Calculated properties

r2SCAN meta-GGA gives a nitrogen interstitial defect (N_i) in InGaZnO4 (P2/m) (Ga and Zn ordered in rows, charge +3, atom: O with 1 N at 1.26 Å and 1 Ga at 2.19 Å, 1.3 Å from the defect) a Bader charge of O (ground state) of -0.68 e.
r2SCAN+rVV10 gives a surface As atom (bonded to 2 Ga and As; level with the surface's top heavy atom; one of 4 alike) of GaAs(100)-(2×2), ending in As dimers with one H each a bond length As-Ga of 2.46 Å and a bond length As-As of 2.49 Å.
r2SCAN+rVV10 predicts that a freestanding Hf0.5Zr0.5O2 membrane with (011) faces and 8 cation layers, derived from the monoclinic P21/c polymorph (Hf and Zr in alternate planes, with 5 H2O taken up on each face per 38 Å² cell) (remark: not checked against measurements) has a mean bond length of OH bound to 3 cations (at the surface) of 2.26 Å, a mean Bader charge of OH bound to 3 cations (at the surface) of -0.70 e, a mean Bader charge of H2O bound to no cations (at the surface) of -0.02 e, a mean bond length of H2O bound to 1 cation (at the surface) of 2.28 Å and a mean Bader charge of H2O bound to 1 cation (at the surface) of -0.01 e.
r2SCAN+rVV10 gives a ferroelectric Pca2_1 Hf0.5Zr0.5O2(001) film sandwiched between W(110) electrodes under short-circuit conditions (8 cation planes thick, ordered alloy, bcc W strained to fit the film, abrupt single-domain model, polarization counted from cubic fluorite, with Nb in place of all the outermost cations and 1/2 O added for each outermost cation at its top interface) (remark: not checked against measurements) a difference between the polarities in the two interfaces' mean electron barrier (polarized up minus down) of -0.28 eV, an energy difference between the polarities (polarized up minus down) of -0.63 J/m² and a voltage on the top electrode that makes both polarities equally stable (to first order) of 0.55 V.
HSE06 (relaxed in HSE06) gives Cl on O's site in amorphous In-Ga-Zn oxide (In:Ga:Zn = 2:1:2) (at an O site originally bonded to Zn at 1.88 Å, Ga at 2.07 Å, In at 2.16 Å, In at 2.34 Å, Fermi level at the conduction band minimum, against ½Cl2 and ½O2) (remark: a learned potential made the glass; not checked against measurements; one site in one model) a formation energy (charge +1) of 1.99 eV.
HSE06 on r2SCAN geometries gives an O atom (bonded to 3 In and 1 Ga; 3.66 Å from the defect) at an O vacancy holding two H (charge +2; as one H on metal and a hydroxyl; the missing O was bonded to 1 In, 1 Ga and 2 Zn; nearest metals Zn at 1.7 Å, Ga at 2.0 Å, Zn at 2.1 Å, In at 3.0 Å and Ga at 3.4 Å) in amorphous In-Ga-Zn oxide (In:Ga:Zn = 3:1:2) (remark: such values missed their lab check; a learned potential made the glass; includes a lasting rearrangement of the glass) a quadrupole coupling C_Q of ¹⁷O of -2.62 MHz.
rev-vdW-DF2 on r2SCAN+rVV10 geometries predicts that the reaction P=O + H2O → P(OH)-OH of one molecule with one P=O bond in B/P co-doped amorphous silica (3 B and 2 P per 14 Si, Si28B6P4O75 supercell) (at one 1.46 Å bond picked for a low transition state, with the attacked P bonded to 4 O, and the double bond's O to 1 P) (remark: the same calculation in r2SCAN+rVV10 missed its lab check on reaction energies; the glass is a bond-switching model; other bonds change too) has a reaction energy (from the free gas and the empty glass, negative if favourable) of 0.05 eV.
r2SCAN+rVV10 predicts that Ru_2 supported on single-layer h-BN (lowest flat-lying form) has a shortest Ru-Ru distance within the cluster of 2.14 Å, a shortest distance to a surface N atom of 2.19 Å, a net Bader charge on the cluster of 0.16 e, a net Hirshfeld spin moment on the cluster of 3.9 μB and an adhesion energy against the free cluster frozen in this shape (positive if bound) of 1.17 eV.
r2SCAN meta-GGA predicts that C-substituted Pca2₁ Hf0.5Zr0.5O2, 3.12% of cation sites (stress-free, one quasi-random Zr16Hf15CO64 cell, uniform polarization reversal with oxygen crossing the cation planes, through Pbcm) (remark: not checked against measurements) has a switching barrier of 215.1 meV per formula unit, an energy of the reversed state relative to the start, with the dopants left in place of 0.4 meV per formula unit and a spontaneous polarization (half the charge switched along c) of 70.5 μC/cm².
LAK on r2SCAN geometries gives an O atom (bonded to 4 In at 2.07 to 2.33 Å) in In2O3 with an amorphous structure (defect-free, quenched sample 4) (remark: such values missed their lab check; a learned potential made the glass) a quadrupole coupling C_Q of ¹⁷O of 1.36 MHz.
r2SCAN meta-GGA predicts that interstitial copper diffusion in Ti5Si3 (P6_3/mcm) (remark: not checked against measurements) has a migration barrier (along [001]) of 0.15 eV, a migration barrier (in all three dimensions) of 2.70 eV and a solution energy at the highest saddle (against bulk Cu) of 1.54 eV.
r2SCAN meta-GGA predicts that an oxygen–boron defect pair (O_N–B_Si) in sinoite (Si2N2O) (charge 0) has a Bader charge of O (one atom 1.2 Å from the defect's centre) of -1.62 e, a Bader charge of O (one atom 1.9 Å from the defect's centre) of -1.62 e, a Bader charge of N (mean over 2 atoms 2.0 Å from the defect's centre) of -2.27 e, a Bader charge of Si (one atom 2.4 Å from the defect's centre) of 3.16 e, a Bader charge of Si (one atom 2.5 Å from the defect's centre) of 3.16 e and a Bader charge of Si (one atom 2.8 Å from the defect's centre) of 3.12 e.
scalar-relativistic LDA gives an isolated pair of neutral N and Tl atoms (lowest electronic state found, classical scattering by the repulsive part of the potential, by centre-of-mass energy) (remark: not checked against measurements) a momentum-transfer cross section (at 100 eV) of 3.01 Å², a momentum-transfer cross section (at 300 eV) of 1.82 Å², a momentum-transfer cross section (at 1000 eV) of 0.937 Å² and a momentum-transfer cross section (at 3000 eV) of 0.446 Å².
a mean-field microkinetic model on optB88-vdW//rev-vdW-DF2 (worse than guessing on published processes) gives the CpRh(C2H4)2/purge/HI/purge/H2/purge recipe for thermal ALD of Rh on Rh(111) (doses: 10 Pa for 2 s then 100 Pa for 10 s then 100 Pa for 10 s, with 5 s purges) (remark: this model missed its lab check; the model has no sink for the precursor's carbon, so any that stays limits growth; no sign that the precursor is stable) a highest temperature of the ALD window (scanned from 50 to 400 °C) of 400 °C.
optB88-vdW on rev-vdW-DF2 geometries predicts that an ordered monolayer of the alcohol C8H18O (R-OH → RO* + ½ H2, R = octyl) on clean Co(0001) (5.44 molecules per nm², 2 per cell) (remark: not checked against measurements; noisy by about 0.05 eV) has a work function of the uncoated surface of 5.23 eV.
unimolecular rate theory on ωB97M-V//PBE0-D3(BJ) gives gaseous Cl2 (10 Pa in 100 Pa of N2) (remark: this method missed its lab check on main-group rates) a log10 of an upper bound on the total one-step unimolecular decomposition rate in s⁻¹ (100 °C) of -26.8, a log10 of an upper bound on the total one-step unimolecular decomposition rate in s⁻¹ (200 °C) of -19.7, a log10 of an upper bound on the total one-step unimolecular decomposition rate in s⁻¹ (300 °C) of -15.1 and a log10 of an upper bound on the total one-step unimolecular decomposition rate in s⁻¹ (400 °C) of -11.9.